DFT results

amorphous SiO<sub>2</sub> surface with an OH density of 4.1 nm⁻², bis(ethylcyclopentadienyl)ruthenium adsorbed on a full inhibitor layer of (dimethylamino)trimethylsilane (bound by SiMe3(NMe2) + H* → SiC3H9* + C2H7N; 2.8 per nm²), less one molecule per cell,, simulation cell cross-section 1.45 nm² by transition-state theory on optB88-vdW//r²SCAN+rVV10 (remark: not checked against measurements; one patch of a glass that a learned potential made; the slab has a lower form; with estimated vibrations) -> activation energy for molecular desorption from the Arrhenius equation at 250 °C 0.92 eV, log10 of the first-order rate constant for molecular desorption in s⁻¹ at 150 °C 7.3, log10 of the first-order rate constant for molecular desorption in s⁻¹ at 250 °C 9.4, log10 of the first-order rate constant for molecular desorption in s⁻¹ at 350 °C 10.8